Calculated properties

[DFT-r2SCAN] RaCuB2O5 in C2, monoclinic, neutral Cu self-interstitial, 27-atom supercell: largest spin moment on one atom = 0.653 μB
[WC] TaZn3 in P63/mmc, hexagonal, Nb incorporated on the Ta sublattice (site 2 of 2), substituted fraction x = 1/12: density of states within about 0.4 eV of the Fermi level = 0.353 states/eV per atom
[DFT-HSE06] Ti in P6/mmm, hexagonal, substitutional La (14-fold site), with 11.1% lanthanum: density of states within about 0.4 eV of the Fermi level = 0.820 states/eV per atom
[optPBE-vdW] La6GeBi2Te3 in C2/m, monoclinic, neutral Ge on the Te site (site 2 of 2), 36-atom supercell: density of states within about 0.4 eV of the Fermi level = 0.372 states/eV per atom
[r2SCAN+SOC] ordered Hf0.25Ti1.75ZnN in Aem2, orthorhombic, two widely spaced dopants: density of states within about 0.4 eV of the Fermi level = 0.471 states/eV per atom
[rMS-RPBEl] PdCu2Sn4(10-11) surface in R-3m, rhombohedral, 3.7 Å thick: work function = 4.36 eV
[DFT-r2SCAN] Ti5TaCo6(010) surface in Cmmm, orthorhombic, 12.5 Å thick (remark: doubtful): magnetic moment = 0.32 μB/atom
[EAM (force field)] Fe3Co2Pt7Ni2 in P4/mmm: bulk modulus = 219 GPa
[HISS] Li2EuGeS4(100) surface in I-42m, tetragonal, 6.5 Å thick: electron affinity = 3.61 eV
[PET-OMat-S (machine-learned potential)] YNbSi in P4/nmm, tetragonal, Sc incorporated on the Nb sublattice, substituted fraction x = 1/8: substitution energy = 0.16 eV
[DFT-r2SCAN] Rh3Co4(11-20) surface in R-3m, rhombohedral, 5.2 Å thick: surface energy = 2.30 J/m2
[DFT-PBEsol] Ca2RhIn3 in R-3m, rhombohedral, neutral In on the Rh site, 24-atom supercell: density of states within about 0.4 eV of the Fermi level = 0.492 states/eV per atom